First-principles data

SiHMe3 adsorbed on bare Pd(111), coverage 0.95 per nm², intact by rev-vdW-DF2 (remark: the same calculation in r2SCAN+rVV10 missed its lab check; at best metastable, as a reacted form is lower in r2SCAN+rVV10) -> energy of adsorption, negative when adsorption is favorable -0.56 eV
Cu(hfac)(cod) adsorbed on Al/Cu-terminated η2-CuAl(001) (axes b < c < a), cod: 1,5-cyclooctadiene, hfac: hexafluoroacetylacetonate by r2SCAN+rVV10//rev-vdW-DF2 (remark: the same calculation in rev-vdW-DF2 missed its lab check; an adsorbed state has a lower form, perhaps behind a barrier; some starts fell apart, so it may be short-lived) -> Ead (negative = bound) -3.56 eV, formation energy with Cu(s), CH4(g), H2O(g), HF(g) and H2(g) as reference species 16.17 eV
further I atom added to Rh(111) with an existing I coverage of 5.0 atoms nm⁻², lateral cell area: 1.01 nm² by RPBE//rev-vdW-DF2 (remark: the same calculation in rev-vdW-DF2 missed its lab check on clean surfaces) -> Ead (negative = bound) -1.43 eV, weakening of adsorption relative to the clean surface (positive if weaker) 1.21 eV
SiMe3Cl adsorbed on zinc-blende ZnS(110), with one H2S for each top Zn, a third of them split into SH and H, undissociated, 0.82 molecules/nm² by ωB97M-V//r2SCAN+rVV10 (remark: not checked against measurements) -> energy of adsorption, negative when adsorption is favorable -0.51 eV
SiMe3(NMe2) adsorbed on hydroxylated monoclinic ZrO2(-111), with 2.3 terminal OH, 2.3 bridging OH and 2.3 H2O per nm², coverage 0.75 per nm², intact by HSE06-D3//r2SCAN+rVV10 (remark: not checked against measurements) -> energy of adsorption, negative when adsorption is favorable -0.92 eV
SiH3Cl adsorbed on the (010) surface of ScSi with mixed Sc/Si termination (lattice parameters c < a < b) by rev-vdW-DF2 (remark: this method missed its lab check; some starts fell apart, so it may be short-lived) -> Ead (negative = bound) -1.24 eV, formation energy relative to SiH4(g), HCl(g) and H2(g) -2.00 eV
PH3 adsorbed on monolayer MoSe2 (freestanding), undissociated, 0.66 molecules/nm² by rev-vdW-DF2//r2SCAN+rVV10 (remark: not checked against measurements) -> energy of adsorption, negative when adsorption is favorable -0.18 eV
AlI3 adsorbed on a NiAl(110) surface terminated by aluminum and nickel and already carrying 3.7 cyclopentadienyl ligands per square nanometer, lateral cell area: 1.64 nm² by r2SCAN+rVV10//rev-vdW-DF2 (remark: the same calculation in rev-vdW-DF2 missed its lab check on clean surfaces; an adsorbed state may be short-lived; it may split as it lands) -> Ead (negative = bound) -1.53 eV
MoOCl4 on Si-terminated Mo3Si(110) with a preadsorbed N(CH3)2 density of 3.0 × 10¹⁴ cm⁻², lateral cell area: 1.35 nm² by r2SCAN+rVV10//rev-vdW-DF2 (remark: the same calculation in rev-vdW-DF2 missed its lab check on clean surfaces) -> Ead (negative = bound) -3.45 eV, weakening of adsorption relative to the clean surface (positive if weaker) 0.22 eV
CH3(ads) on PF3-precovered Ir(111) with a PF3 areal density of 2.9 × 10^14 cm⁻², lateral cell area: 1.03 nm² by optB88-vdW//rev-vdW-DF2 (remark: the same calculation in rev-vdW-DF2 missed its lab check on clean surfaces) -> Ead (negative = bound) -2.27 eV, weakening of adsorption relative to the clean surface (positive if weaker) -0.08 eV
MgCp2 adsorbed on Si(100)-(2×1), with one F on each dimer atom, coverage 0.85 per nm², intact by rev-vdW-DF2//r2SCAN+rVV10 (remark: not checked against measurements) -> energy of adsorption, negative when adsorption is favorable -0.32 eV
chd adsorbed on Ru(0001) precovered with 2.9 PF3 per nm², 1.02 nm² cell, chd: 1,3-cyclohexadiene by rev-vdW-DF2 (remark: this method missed its lab check on clean surfaces) -> Ead (negative = bound) -2.44 eV, weakening of adsorption relative to the clean surface (positive if weaker) 0.04 eV
AlF2I adsorbed on the ZrAl3(110) surface, D0₂₃ structure, Al-terminated by rev-vdW-DF2 (remark: this method missed its lab check) -> Ead (negative = bound) -2.43 eV, formation energy referenced to solid Al and gas-phase HF, HI and H2 -5.81 eV
HCl adsorbed on silicon-terminated TaSi2(10-12) after deposition of 5.9 at./nm² of silicon, lateral cell area: 1.53 nm² by RPBE//rev-vdW-DF2 (remark: the same calculation in rev-vdW-DF2 missed its lab check on clean surfaces; the search may have missed a lower arrangement of the layer) -> Ead (negative = bound) 0.05 eV, weakening of adsorption relative to the clean surface (positive if weaker) 0.04 eV
In(acac)3 adsorbed on hydroxylated bixbyite In2O3(111), with 3.4 bridging OH per nm², undissociated, 0.56 molecules/nm² by r2SCAN+rVV10 (remark: not checked against measurements; partly dissociated, with a bond stretched by over 18%; a bond of the surface opens) -> energy of adsorption, negative when adsorption is favorable -2.46 eV
CH3 on Co/Si-terminated CoSi(100) in the presence of preadsorbed silicon (13.7 × 10¹⁴ atoms/cm²), lateral cell area: 1.17 nm² by rev-vdW-DF2 (remark: this method missed its lab check on clean surfaces) -> Ead (negative = bound) -2.87 eV, weakening of adsorption relative to the clean surface (positive if weaker) -0.58 eV
ScCp2Cl adsorbed on Al/Sc-terminated Al3Sc(111) precovered with 3.4 CH3CH(CH2)CH3 per nm², lateral cell area: 2.03 nm² by optB88-vdW//rev-vdW-DF2 (remark: the same calculation in rev-vdW-DF2 missed its lab check on clean surfaces) -> Ead (negative = bound) -0.79 eV
MoO2(acac)2 adsorbed on Mo(321) precovered with 16.2 B per nm², 1.67 nm² cell, acac: acetylacetonate by optB88-vdW//rev-vdW-DF2 (remark: the same calculation in rev-vdW-DF2 missed its lab check on clean surfaces) -> Ead (negative = bound) -4.34 eV
H2 adsorbate on Al-terminated RuAl(100) bearing 20.5 H atoms nm⁻², lateral cell area: 1.07 nm² by optB88-vdW//rev-vdW-DF2 (remark: the same calculation in rev-vdW-DF2 missed its lab check on clean surfaces) -> Ead (negative = bound) -0.36 eV, weakening of adsorption relative to the clean surface (positive if weaker) -0.30 eV
Si2H6 adsorbed on bare wurtzite ZnO(10-10), coverage 0.75 per nm², intact by r2SCAN+rVV10 (remark: not checked against measurements; at best metastable, as a reacted form is lower in r2SCAN+rVV10) -> energy of adsorption, negative when adsorption is favorable -0.84 eV
SiMe2(NMe2)2 adsorbed on chlorinated monoclinic HfO2(-111), with 2.3 terminal Cl and 6.9 bridging Cl per nm², undissociated, 0.76 molecules/nm² by rev-vdW-DF2//r2SCAN+rVV10 (remark: not checked against measurements) -> energy of adsorption, negative when adsorption is favorable -0.48 eV
acetic acid adsorbed on GaN(0001), with three Cl for every four top Ga atoms, undissociated, 0.95 molecules/nm² by HSE06-D3//r2SCAN+rVV10 (remark: not checked against measurements; the slab has an unscreened polarization field; a bond of the surface opens) -> energy of adsorption, negative when adsorption is favorable -0.80 eV
SiH2Cl2 adsorbed on Ni/Si-terminated NiSi(111) precovered with 7.8 Ni per nm², 1.16 nm² cell by optB88-vdW//rev-vdW-DF2 (remark: the same calculation in rev-vdW-DF2 missed its lab check on clean surfaces; a pose with a barely broken bond is lower; an adsorbed state may be short-lived; it may split as it lands) -> Ead (negative = bound) -1.70 eV
InMe3 adsorbed on AlN(0001), with OH on three in four of the top Al atoms and H2O on the rest, coverage 1.00 per nm², intact by RPBE-D3//r2SCAN+rVV10 (remark: not checked against measurements; the slab has an unscreened polarization field; the surface is metastable, as it has a lower form; a bond of the surface opens) -> energy of adsorption, negative when adsorption is favorable -0.72 eV
B2H6 adsorbed on bare hexagonal La2O3(0001), coverage 0.83 per nm², intact by ωB97M-V//r2SCAN+rVV10 (remark: not checked against measurements; at best metastable, as a reacted form is lower in r2SCAN+rVV10) -> energy of adsorption, negative when adsorption is favorable -0.38 eV
PH3 adsorption complex on hydroxylated α-Al2O3(0001) (5.1 terminal OH/nm², 5.1 bridging OH/nm²), undissociated, 0.73 molecules/nm² by rev-vdW-DF2//r2SCAN+rVV10 (remark: not checked against measurements) -> energy of adsorption, negative when adsorption is favorable -0.34 eV
ZnEt2 adsorbed on bare β-Si3N4(10-10), undissociated, 0.76 molecules/nm² by r2SCAN+rVV10 (remark: not checked against measurements; at best metastable, as a reacted form is lower in r2SCAN+rVV10) -> energy of adsorption, negative when adsorption is favorable -1.69 eV
Al(C2H5)3 adsorbed on Al/Rh-terminated RhAl(110) precovered with 15.8 Al per nm², 1.01 nm² cell by RPBE//rev-vdW-DF2 (remark: the same calculation in rev-vdW-DF2 missed its lab check on clean surfaces; the surface itself rearranges) -> Ead (negative = bound) -0.15 eV, weakening of adsorption relative to the clean surface (positive if weaker) 0.01 eV
CoCp(CO)2 adsorbed on Si-terminated CoSi2(111) precovered with 2.7 N(CH3)2 per nm², lateral cell area: 1.49 nm² by r2SCAN+rVV10//rev-vdW-DF2 (remark: the same calculation in rev-vdW-DF2 missed its lab check on clean surfaces) -> Ead (negative = bound) -1.46 eV, weakening of adsorption relative to the clean surface (positive if weaker) 0.16 eV
pyridine adsorbate on pristine GaP(110), undissociated, 0.80 molecules/nm² by r2SCAN+rVV10 (remark: this method missed its lab check) -> energy of adsorption, negative when adsorption is favorable -1.45 eV
SiH2Cl2 adsorbed on the CH3CH(CH3)O-precovered, Si-terminated C54-TiSi2(111) surface (4.4 CH3CH(CH3)O/nm²), lateral cell area: 1.36 nm² by rev-vdW-DF2 (remark: this method missed its lab check on clean surfaces; the surface itself rearranges; the layer rearranges into a lower form than its reference; an adsorbed state may be short-lived; the search may have missed a lower arrangement of the layer) -> Ead (negative = bound) -0.25 eV
CO2 on θ-CuAl2(101), Al/Cu termination by r2SCAN+rVV10//rev-vdW-DF2 (remark: the same calculation in rev-vdW-DF2 missed its lab check) -> Ead (negative = bound) -0.84 eV, formation energy relative to H2O(g), CH4(g) and H2(g) 1.48 eV